Calculated properties

LDA gives tetragonal ZrSi₅N₈ (I-4, #82) (ε_biax = -0.75% in the (001) plane) (remark: doubtful) an electron band mass of 1.02 m_e.